Calculated properties

Compound; Case; Theory; Remark; Result
free-standing (010) slab of antipolar orthorhombic (Pbca) ZrO2 with 6 cation layers; indexed on a 10.1 × 5.3 × 5.1 Å cell, with 5 H2O taken up on each face per 51 Å² cell; one-shot HSE06 on r²SCAN+rVV10 orbitals and geometries; the same calculation in r2SCAN+rVV10 missed its lab check; "E_surf (mean of both faces, relative to the crystal and free H2O at 0 K) -0.1 J m-2; mean H2O uptake energy per molecule, relative to the adsorbate-free film (negative if downhill) -1.063 eV"
unsupported 6-cation-layer HfO2 (100) slab cleaved from the monoclinic P21/c phase; with 1 × (O added as a peroxide) on each face per 27 Å² cell; one-shot HSE06 on r²SCAN+rVV10 orbitals and geometries; not checked against measurements; "E_surf (mean of both faces, relative to the crystal and free O2 at 0 K) 2.2 J m-2; energy above the monoclinic bulk (space group P21/c), with O2 referenced to the free molecule at 0 K 625.1 meV per cation; ΔE_rxn for bare film + O2 → surface peroxide, per O added (negative if exothermic) 0.651 eV; ionisation potential shift relative to the clean slab (measured from the bulk valence band maximum, averaged over the two faces) 0.66 eV"
substrate-free Hf0.5Zr0.5O2 film 8 cation layers thick, cut parallel to the (112) plane of the tetragonal P42/nmc crystal; indexed on a 3.6 × 3.6 × 5.2 Å cell, Hf and Zr in alternate planes, with 1 × (O added as a peroxide) on each face per 37 Å² cell; r²SCAN on r²SCAN+rVV10 geometries; not checked against measurements; "E_surf (mean of both faces, relative to the crystal and free O2 at 0 K) 1.5 J m-2; energy above the monoclinic bulk (space group P21/c), with O2 referenced to the free molecule at 0 K 540.6 meV per cation; energy of the parent bulk crystal relative to the bulk monoclinic (P21/c) phase 114.1 meV per cation; absolute vacuum-level difference between the two surfaces 0.00 eV"